Calculated properties

Compound & Symmetry & System & Theory & Density of states within about 0.2 eV of the Fermi level [states/eV per atom] \\
\hline
IrSi2V & Pmc21, orthorhombic & -3% (001) biaxial strain & rev-vdW-DF2 & 0.537 \\